{"formula": "Ba2 Mo1 O8 W1", "sg": "I-4, no. 82", "case": "oxygen-site nitrogen (N_O) (next to 1 W), 1/16 substitution", "xc": "DFT (PBEsol)", "net spin magnetic moment per cell [μ_B]": 1, "largest local magnetic moment (spin contribution) [μ_B]": 0.548}